DFT results

Formula  Symmetry  System  Method  Remark  Result
HfSnPt₂S₈  P2/m, No. 10  +2% biaxial strain in the (001) plane  rVV10  -  density of states within about 0.4 eV of the Fermi energy 0.211 states/eV per atom; strain energy 8.287 meV atom⁻¹; average in-plane normal stress (+ tensile, − compressive) 3.150 GPa
TiW3S4Se4  P3m1  -  M11-L  -  density of states within about 0.4 eV of the Fermi energy 0.179 states/eV per atom
TaPt₃Se₆Te₂  P3m1, No. 156  -  r2SCAN+D3(BJ)  -  density of states within about 0.4 eV of the Fermi energy 0.405 states/eV per atom
VMoF6  I4/mmm  -  PBEsol  doubtful  density of states within about 0.4 eV of the Fermi energy 0.443 states/eV per atom
WNi₅PtCu₅  Cm, No. 8  at 10 GPa  r2SCAN  -  density of states within about 0.4 eV of the Fermi energy 0.551 states/eV per atom
Ni₅AgIn₉  P31m, No. 157  +2% biaxial strain in the (0001) plane  PBEsol  -  density of states within about 0.4 eV of the Fermi energy 0.330 states/eV per atom; average in-plane normal stress (+ tensile, − compressive) 3.468 GPa
ScAuSn  Pnma, No. 62  -  OFR2  -  density of states within about 0.4 eV of the Fermi energy 0.587 states/eV per atom; energy difference ΔE with respect to the P-62m phase 18.40 meV atom⁻¹
Si5S6  C2/m  +0.8% uniaxial strain along [100]  PBEsol  -  density of states within about 0.4 eV of the Fermi energy 0.287 states/eV per atom; strain energy 0.334 meV atom⁻¹; axial stress under uniaxial loading (tensile positive) 0.811 GPa
C₁₀H₆Br₂AgAt₄N₂  P-1, No. 2  at 1 GPa  r2SCAN+D3(BJ)  doubtful: the average over energy may be far from the value at the Fermi level itself, and can even change the other way  density of states within about 0.4 eV of the Fermi energy 0.135 states/eV per atom
TiCoIrAl  P4₂22, No. 93  -  LDA  -  density of states within about 0.4 eV of the Fermi energy 0.716 states/eV per atom; spin polarisation near the Fermi level 6.50 %; maximum local spin moment 0.636 μ_B
Sc₆TeS₄  C2/m, No. 12  -  HSE06  -  density of states within about 0.4 eV of the Fermi energy 0.434 states/eV per atom
WCo2Ni  I4/mmm  at 5 GPa  LAK  -  density of states within about 0.4 eV of the Fermi energy 0.487 states/eV per atom; maximum local spin moment 1.743 μ_B
Nb₄Co₃Ni₃Cu₂  Pm, No. 6  -  r2SCAN+SOC  -  density of states within about 0.4 eV of the Fermi energy 1.177 states/eV per atom
AuAgSn₄  P4/mmm, No. 123  -  LDA  -  density of states within about 0.4 eV of the Fermi energy 0.504 states/eV per atom
CuAl2O4  Fd-3m  +1% uniaxial strain along [111]  r2SCAN  doubtful: the cells may be in different spin or electronic states, so their differences needn't come from the stated change  density of states within about 0.4 eV of the Fermi energy 0.366 states/eV per atom; spin polarisation near the Fermi level -95.81 %; maximum local spin moment 0.683 μ_B
Zr5NbC5  C2/m  +0.75% uniaxial strain along [001]  HSEsol  -  density of states within about 0.4 eV of the Fermi energy 0.254 states/eV per atom; strain energy 0.884 meV atom⁻¹; axial stress under uniaxial loading (tensile positive) 2.882 GPa